Computed values

RhRb3H6 (Fm-3m), strontium substitutional on rubidium (6-fold site), 1 in 12
functional: DFT (PBEsol)
substitution energy: 0.73 eV

Mo2TaB2 (P4/mbm), aluminum substitutional on boron, 1 in 12
functional: SG4
substitution energy: 2.06 eV

WMoC2 (Imm2), Si substituting for C (next to 4 Mo and 2 W), 1 in 16
functional: DFT (PBEsol)
substitution energy: 2.85 eV

GaIn3Mg4Ba2 (C222), silver substitutional on indium (5-fold site), 1 in 9
functional: SOGGA
remark: doubtful: it includes the strain energy of another functional's geometry
substitution energy: 0.35 eV

In2Pt8P (Cmmm), cadmium substitutional on indium, 1 in 6
functional: PET-MAD-S 1.6 (machine-learned potential)
substitution energy: 0.67 eV

ZnCd6MgSe8 (I-4m2), antimony substitutional on selenium (next to 3 Cd and 1 Mg), 1 in 16
functional: r2SCAN meta-GGA
remark: doubtful
substitution energy: 2.69 eV

ω-WB2, iridium substitutional on tungsten, 1 in 16
functional: r2SCAN+SOC
substitution energy: 1.65 eV

W4Ti4C5 (R3m), phosphorus substitutional on carbon (site 2 of 3), 1 in 10
functional: r2SCAN+D3(BJ)
substitution energy: 1.97 eV

Si8C7Ge (Amm2), nitrogen substitutional on carbon (site 1 of 4), 1 in 14
functional: PET-MAD-S 1.6 (machine-learned potential)
substitution energy: -0.61 eV

Ni3Pd3GeSi5 (P4mm), platinum substitutional on nickel (site 2 of 3), 1 in 12
functional: rev-vdW-DF2
remark: doubtful: it includes the strain energy of another functional's geometry
substitution energy: -0.41 eV

Sn2GeS2Se4 (C2/m), vanadium substitutional on tin, 1 in 6
functional: PET-OMat-S+D3(BJ) (machine-learned potential)
substitution energy: -0.61 eV

YNb2Pd9 (I4/mmm), Zn substituting for Pd (site 1 of 4), 1 in 18
functional: PET-OMat-S (machine-learned potential)
substitution energy: 0.52 eV

NiV2Si2 (C2/m), copper substitutional on nickel, 1 in 6
functional: SOGGA
remark: doubtful: it includes the strain energy of another functional's geometry
substitution energy: 1.06 eV

MnCu3La2Ge4 (C222), silicon substitutional on germanium (site 1 of 3), 1 in 12
functional: HSE06 hybrid DFT
remark: doubtful: it includes the strain energy of another functional's geometry
substitution energy: 0.10 eV

Pt7Co5 (Cm), nickel substitutional on cobalt (site 4 of 5), 1 in 15
functional: DFT-LDA
remark: doubtful: it includes the strain energy of another functional's geometry
substitution energy: -0.08 eV

MgCsI3 (P63/mmc), tellurium substitutional on iodine, 1 in 18
functional: r2SCAN meta-GGA
substitution energy: 2.15 eV

KTlTe5 (Cm), Hg substituting for Tl, 1 in 4
functional: r2SCAN meta-GGA
substitution energy: 1.16 eV

Al3InP2Sb2 (Cmm2), silicon substitutional on antimony, 1 in 8
functional: DFT-LDA
remark: doubtful: it includes the strain energy of another functional's geometry
substitution energy: 1.00 eV

AlGa3NP3 (Pmm2), germanium substitutional on aluminum, 1 in 4
functional: MS0
remark: doubtful: it includes the strain energy of another functional's geometry
substitution energy: 2.14 eV

Au4Cu4Ge (I4/mmm), In substituting for Au, 1 in 12
functional: DFT (PBEsol)
remark: doubtful
substitution energy: 0.01 eV

Ga2Ba3Ge2 (Immm), tin substitutional on gallium, 1 in 10
functional: r2SCAN+rVV10
remark: doubtful: it includes the strain energy of another functional's geometry
substitution energy: -0.09 eV

Pb2AlNbO6 (Fm-3m), Sn substituting for Pb, 1 in 8
functional: HSE06 hybrid DFT
substitution energy: 0.42 eV

Sr2As (I4/mmm), bismuth substitutional on arsenic, 1 in 10
functional: MS1
remark: doubtful: it includes the strain energy of another functional's geometry
substitution energy: 0.52 eV

L12 TaIr3 (Pm-3m), Pd substituting for Ir, 1 in 24
functional: SevenNet-0 (machine-learned potential)
substitution energy: 0.25 eV